First-principles data

Task: estimate the PBE result for Nb$_{2}$C (P$\bar{3}$m1, No. 164) (-1% biaxial strain in the (0001) plane).
Answer: density of states within about 0.2 eV of the Fermi energy 0.458 states/eV per atom, ΔE vs. the undeformed cell 4.148 meV/atom and mean in-plane normal stress in the tension-positive convention -4.889 GPa

Q: What does LDA give for Ti$_{2}$Ru$_{4}$RhAl$_{3}$ (P4mm, No. 99) (-2.25% biaxial strain in the (110) plane)?
A: The density of states within about 0.2 eV of the Fermi energy is 0.468 states/eV per atom.

Q: What does LDA give for half-Heusler NbCoSb (F$\bar{4}$3m, No. 216) (+0.8% biaxial strain in the (001) plane) (remark: doubtful: the average over energy may be far from the value at the Fermi level itself, and can even change the other way)?
A: The density of states within about 0.2 eV of the Fermi energy is 1.512 states/eV per atom.

Task: estimate the rev-vdW-DF2 result for Pb2SiC (Pmm2) (-3.6% uniaxial strain along [001], other dimensions held).
Answer: density of states within about 0.2 eV of the Fermi energy 0.345 states/eV per atom, avg. Fermi velocity v$_{F}$ 9.068 10⁵ m/s and uniaxial tensile stress (negative in compression) -2.429 GPa

Task: estimate the r2SCAN result for FeCu$_{3}$ (P4/mmm, No. 123).
Answer: density of states within about 0.2 eV of the Fermi energy 0.535 states/eV per atom, avg. Fermi velocity v$_{F}$ 5.284 10⁵ m/s, electron spin polarization in an energy window around E$_{F}$ -49.40 % and largest atomic spin magnetic moment 2.928 μ_B

Task: estimate the r2SCAN result for LuNi$_{2}$B$_{2}$C (I4/mmm, No. 139).
Answer: density of states within about 0.2 eV of the Fermi energy 0.473 states/eV per atom

Q: What does MS2 give for KLaRu$_{2}$O$_{6}$ (P4/mmm, No. 123)?
A: The density of states within about 0.2 eV of the Fermi energy is 0.504 states/eV per atom, the electron spin polarization in an energy window around E$_{F}$ is 5.93 % and the largest atomic spin magnetic moment is 1.142 μ_B.

Task: estimate the PBE result for TaNbN (P3m1, No. 156) (-1% uniaxial strain along [0001]).
Answer: density of states within about 0.2 eV of the Fermi energy 0.388 states/eV per atom, avg. Fermi velocity v$_{F}$ 6.297 10⁵ m/s, ΔE vs. the undeformed cell 1.343 meV/atom and uniaxial tensile stress (negative in compression) -2.943 GPa

Q: What does PBEsol give for B2 TiFe (+1.2% biaxial strain in the (001) plane)?
A: The density of states within about 0.2 eV of the Fermi energy is 0.301 states/eV per atom, the avg. Fermi velocity v$_{F}$ is 4.496 10⁵ m/s, the ΔE vs. the undeformed cell is 5.246 meV/atom and the mean in-plane normal stress in the tension-positive convention is 5.517 GPa.

Task: estimate the vdW-DF-cx result for WReS$_{2}$Se$_{2}$ (P3m1, No. 156).
Answer: density of states within about 0.2 eV of the Fermi energy 0.495 states/eV per atom

Task: estimate the PBE result for Ni2InSb (Immm).
Answer: density of states within about 0.2 eV of the Fermi energy 0.555 states/eV per atom and avg. Fermi velocity v$_{F}$ 4.816 10⁵ m/s

Q: What does PBE give for NiAg$_{2}$Zn (P4/mmm, No. 123)?
A: The density of states within about 0.2 eV of the Fermi energy is 0.285 states/eV per atom and the avg. Fermi velocity v$_{F}$ is 6.449 10⁵ m/s.

Task: estimate the r2SCAN result for ZrW2N3 (I4/mmm).
Answer: density of states within about 0.2 eV of the Fermi energy 0.475 states/eV per atom

Q: What does PBE give for BaSrGe$_{6}$ (Fm$\bar{3}$m, No. 225) (remark: doubtful)?
A: The density of states within about 0.2 eV of the Fermi energy is 0.343 states/eV per atom.

When Bi (R-3m) is measured, the shear modulus is 12.2 GPa (polycrystal, cast block, average over directions, torsion) and the Young's modulus is 31.7 GPa (298 K).
Task: estimate the PBEsol result for simple cubic Bi.
Answer: density of states within about 0.2 eV of the Fermi energy 0.551 states/eV per atom, avg. Fermi velocity v$_{F}$ 17.00 10⁵ m/s, isotropic shear modulus μ (Hill approximation) 19.80 GPa, Young's modulus E in the Hill approximation 52.85 GPa, elastic constant C$_{11}$ 138.4 GPa and elastic constant C$_{12}$ 10.61 GPa

Task: estimate the r2SCAN result for AgVOSe (Pmm2).
Answer: density of states within about 0.2 eV of the Fermi energy 0.357 states/eV per atom, avg. Fermi velocity v$_{F}$ 2.941 10⁵ m/s, electron spin polarization in an energy window around E$_{F}$ 88.32 % and largest atomic spin magnetic moment 1.914 μ_B

Task: estimate the r2SCAN result for beta-WB (Cmcm, No. 63) (-0.75% uniaxial strain along [001]).
Answer: density of states within about 0.2 eV of the Fermi energy 0.379 states/eV per atom, avg. Fermi velocity v$_{F}$ 6.994 10⁵ m/s, ΔE vs. the undeformed cell 0.865 meV/atom and uniaxial tensile stress (negative in compression) -3.306 GPa

Task: estimate the PBE result for ScAl$_{2}$ (Fd$\bar{3}$m, No. 227) (on the lattice of ErAl2) (remark: doubtful).
Answer: density of states within about 0.2 eV of the Fermi energy 0.633 states/eV per atom

Task: estimate the LAK result for Ag$_{2}$CuIn$_{3}$Sn$_{2}$ (Pm, No. 6).
Answer: density of states within about 0.2 eV of the Fermi energy 0.383 states/eV per atom

Task: estimate the LDA result for Zr2TiS6 (P-3m1).
Answer: density of states within about 0.2 eV of the Fermi energy 0.383 states/eV per atom

Task: estimate the r2SCAN result for BeAl (P$\bar{6}$m2, No. 187) (at 4 GPa).
Answer: density of states within about 0.2 eV of the Fermi energy 0.366 states/eV per atom and avg. Fermi velocity v$_{F}$ 12.36 10⁵ m/s

Task: estimate the WC result for GaAl (Cm, No. 8) (+4.5% shear strain between [001] and [010]).
Answer: density of states within about 0.2 eV of the Fermi energy 0.389 states/eV per atom, ΔE vs. the undeformed cell 2.671 meV/atom and σ$_{shear}$ 0.909 GPa

Task: estimate the revPBE result for PdPb2Zn (Pmm2).
Answer: density of states within about 0.2 eV of the Fermi energy 0.410 states/eV per atom

Q: What does PBEsol give for CuNiCl$_{4}$ (Cmmm, No. 65)?
A: The density of states within about 0.2 eV of the Fermi energy is 0.590 states/eV per atom, the electron spin polarization in an energy window around E$_{F}$ is 66.41 % and the largest atomic spin magnetic moment is 1.084 μ_B.

Q: What does LDA give for AgCu$_{2}$Sn (Pmm2, No. 25) (remark: doubtful)?
A: The density of states within about 0.2 eV of the Fermi energy is 0.266 states/eV per atom.

Task: estimate the LDA result for SrNi$_{2}$As$_{2}$ (I4/mmm, No. 139).
Answer: density of states within about 0.2 eV of the Fermi energy 0.538 states/eV per atom

Task: estimate the PW91 result for NbMn$_{2}$Al (Fm$\bar{3}$m, No. 225) (on the lattice of VMn2Al).
Answer: density of states within about 0.2 eV of the Fermi energy 0.739 states/eV per atom, avg. Fermi velocity v$_{F}$ 2.536 10⁵ m/s, electron spin polarization in an energy window around E$_{F}$ -83.87 % and largest atomic spin magnetic moment 1.074 μ_B

Q: What does PBE give for YPt$_{2}$Si$_{2}$ (I4/mmm, No. 139)?
A: The density of states within about 0.2 eV of the Fermi energy is 0.576 states/eV per atom.

Task: estimate the r2SCAN+rVV10 result for Ni$_{3}$Cu$_{3}$In$_{2}$ (Pmm2, No. 25).
Answer: density of states within about 0.2 eV of the Fermi energy 0.498 states/eV per atom

Task: estimate the PBE result for TaVCN (R3m, No. 160) (on the lattice of TaNbCN).
Answer: density of states within about 0.2 eV of the Fermi energy 0.506 states/eV per atom and avg. Fermi velocity v$_{F}$ 4.064 10⁵ m/s

Q: What does r2SCAN give for RuCoNiSi$_{6}$ (I4mm, No. 107)?
A: The density of states within about 0.2 eV of the Fermi energy is 0.329 states/eV per atom.

Task: estimate the revPBE result for RuTiO$_{4}$ (Cmmm, No. 65).
Answer: density of states within about 0.2 eV of the Fermi energy 0.573 states/eV per atom, electron spin polarization in an energy window around E$_{F}$ -37.40 % and largest atomic spin magnetic moment 0.890 μ_B